Simulation summary

Within r2SCAN, ScGaO<sub>3</sub> (Pna2<sub>1</sub>, No. 33) is found to have a modulus of rigidity (G) of 71 GPa and a Young's modulus E of 187 GPa.

Within r2SCAN, SrIr2B2 (Fddd) is found to have a modulus of rigidity (G) of 73 GPa and a Young's modulus E of 193 GPa.

Within r2SCAN+rVV10, KBa<sub>7</sub>Bi<sub>2</sub>SbTe<sub>3</sub> (P2<sub>1</sub>/m, No. 11) is found to have a modulus of rigidity (G) of 12 GPa and a Young's modulus E of 31 GPa.

Within r2SCAN, ordered AcGa<sub>0.5</sub>Al<sub>0.5</sub>O<sub>3</sub> (P4/mmm, No. 123) is found to have a modulus of rigidity (G) of 123 GPa and a Young's modulus E of 305 GPa.

Within r2SCAN, Ti<sub>2</sub>V<sub>4</sub>N<sub>5</sub> (Cmmm, No. 65) is found to have a modulus of rigidity (G) of 172 GPa and a Young's modulus E of 413 GPa.

Within r2SCAN, disilicon carbide (Si<sub>2</sub>C) (P4<sub>2</sub>/ncm, No. 138) is found to have a modulus of rigidity (G) of 105 GPa and a Young's modulus E of 256 GPa.

diantimony triselenide (Sb<sub>2</sub>Se<sub>3</sub>) (P2<sub>1</sub>/c, No. 14) was studied in r2SCAN+rVV10, where its modulus of rigidity (G) equals 14 GPa and its Young's modulus E equals 34 GPa.

Pt<sub>3</sub>Te<sub>2</sub> (R32, No. 155) was studied in r2SCAN+rVV10, where its modulus of rigidity (G) equals 39 GPa and its Young's modulus E equals 106 GPa.

Within r2SCAN, BaPt<sub>3</sub>P<sub>2</sub> (C2/m, No. 12) is found to have a modulus of rigidity (G) of 31 GPa and a Young's modulus E of 86 GPa.

Within r2SCAN, Ta<sub>2</sub>Se<sub>3</sub> (P2<sub>1</sub>/m, No. 11) is found to have a modulus of rigidity (G) of 46 GPa and a Young's modulus E of 114 GPa.

Within r2SCAN, Hf2TiN (Immm) is found to have a modulus of rigidity (G) of 90 GPa and a Young's modulus E of 229 GPa.

Within r2SCAN+U, Na<sub>7</sub>Pr<sub>16</sub>MnRu<sub>7</sub>SiO<sub>48</sub> (P-1, No. 2) is found to have a modulus of rigidity (G) of 63 GPa and a Young's modulus E of 162 GPa.